First-principles data

Within HSE06, the (11-20) facet of rubidium hexafluoroantimonate (RbSbF6) [R-3, rhombohedral] (F-terminated, with F and F beneath, from the bulk band edges) is found to have an ionisation energy of 11.54 eV. Within HSE06, the (001) surface of BaCuSi2P3 [P21/m] (ending in Ba over 2 P, from the bulk band edges) is found to have an ionisation energy of 2.19 eV. Cu2ZnSiSeS3(001) surface [Cm, monoclinic] (terminated by a half-occupied layer of Cu, with 2 S beneath, from the bulk band edges) was studied in r2SCAN, where its ionisation energy equals 4.87 eV. Ca2Pt3O8(20-25) surface [R-3m, rhombohedral] (Ca-terminated, with O beneath, from the bulk band edges) was studied in HSE06, where its ionisation energy equals 5.55 eV. Within HSE06, the (110) facet of strontium yttrium tantalate (Sr2YTaO6) [I4/m, tetragonal] (O-terminated, with YTaO2 beneath, from the bulk band edges) is found to have an ionisation energy of 6.51 eV. Sr2MgTeO6(20-1) surface [C2/m, monoclinic] (terminated by a half-occupied layer of Mg, with SrO2 beneath, from the bulk band edges) was studied in HSE06, where its ionisation energy equals 5.38 eV. K2LiAlH6(01-12) surface [R-3m, rhombohedral] (K-terminated, with H beneath, from the bulk band edges) was studied in HSE06, where its ionisation energy equals 3.88 eV. Within r²SCAN+rVV10, the (10-10) surface of YAl3Cl12 [P3112] (ending in 2 Cl over 2 Cl (out of YCl2), 2 Al, 2 Cl, 2 Cl, 2 Cl and Y2Cl6, from the bulk band edges) is found to have an ionisation energy of 8.69 eV. Within r2SCAN, Mg6Se5S(131) surface [C2/m, monoclinic] (Mg6Se5S-terminated, with Mg6Se5S beneath, from the bulk band edges) is found to have an ionisation energy of 5.30 eV. Within HSE06, La3WO7(001) surface [P2_1/m, monoclinic] (terminated by a half-occupied layer of O, with O and O beneath, from the bulk band edges) is found to have an ionisation energy of 3.48 eV. The (10-11) surface of Cs3(B12H12)Br [R-3m] (ending in half a plane of Cs2Br over H, from the bulk band edges) was studied in HSE06, where its ionisation energy equals 6.15 eV. Within HSE06, Ca5Te3O14(110) surface [Cmce, orthorhombic] (Ca-terminated, with a half-occupied layer of Ca2O2 and O beneath, from the bulk band edges) is found to have an ionisation energy of 6.37 eV. Within r2SCAN, the (010) surface of Cu3PSe3S [Cm] (ending in CuSe over CuSe, from the bulk band edges) is found to have an ionisation energy of 5.55 eV. Mg2Sn2AsP3(11-1) surface [C2, monoclinic] (MgSnAsP-terminated, with MgSnP2 beneath, from the bulk band edges) was studied in HSE06, where its ionisation energy equals 5.83 eV. Within r2SCAN, the (110) surface of Cu2InGaSe4 [I-4] (ending in CuInSe2 over Se, from the bulk band edges) is found to have an ionisation energy of 5.05 eV. YCuOSe(101) surface [P4/nmm, tetragonal] (Se-terminated, with CuO beneath, from the bulk band edges) was studied in r2SCAN, where its ionisation energy equals 4.97 eV. Within HSE06, MgCr2Se4(100) surface [Fd-3m, cubic] (terminated by a half-occupied layer of Mg, with 2 Se beneath, from the bulk band edges) is found to have an ionisation energy of 5.98 eV. The (001) surface of InAsSe [Pnma] (ending in Se over In, from the bulk band edges) was studied in r²SCAN+rVV10, where its ionisation energy equals 5.27 eV. Within HSE06, CaGe(PO4)2(001) surface [C2/m, monoclinic] (terminated by a half-occupied layer of Ca, with O beneath, from the bulk band edges) is found to have an ionisation energy of 6.05 eV. C24H28Nd2O26(110) surface [P-1, triclinic] (terminated by O (out of 4 O), with 3 H (out of CH4O), CHO (out of CH4O), 3 O (out of 4 O) and H beneath, from the bulk band edges) was studied in r²SCAN+rVV10 (remark: 4f levels left out), where its ionisation energy equals 5.27 eV. The (001) facet of dithorium oxide phosphate (Th2O(PO4)2) [Cmce, orthorhombic] (O-terminated, with P beneath, from the bulk band edges) was studied in r2SCAN, where its ionisation energy equals 9.14 eV. The (10-1) surface of C6H2Cl3OTl [C2/c] (ending in H over Cl, from the bulk band edges) was studied in HSE06, where its ionisation energy equals 5.54 eV. AgZnGaS3(010) surface [Cm, monoclinic] (AgZnGaS3-terminated, with AgZnGaS3 beneath, from the bulk band edges) was studied in HSE06, where its ionisation energy equals 6.10 eV. MgFe(CO3)2(011) surface [P-1, triclinic] (terminated by 2 O, with MgFeC2O2 beneath, from the bulk band edges) was studied in r²SCAN+U, where its ionisation energy equals 5.96 eV.